First-principles data

crystal  space group  system  functional  result
Zr4NiPd  P4/mmm  -  GGA-PBEsol  elastic tensor component C<sub>33</sub> 163.4 GPa; elastic tensor component C<sub>44</sub> 58.68 GPa; Hill-averaged Poisson ratio 0.342; v<sub>L</sub> (polycrystal) 4.997 km/s; isotropic aggregate V<sub>S</sub> 2.449 km/s; elastic Debye temperature θ<sub>D</sub> 308.7 K
calcite-type MgCO<sub>3</sub>  -  under 15 GPa pressure  DFT-LDA  theoretical band gap 5.1 eV
orthorhombic SrScAgSe<sub>3</sub>  Cmcm  -  HLE17  theoretical band gap 1.4 eV
zinc-blende GaSb  F-43m  -  optB86b-vdW  average volume per atom 29 Å³/atom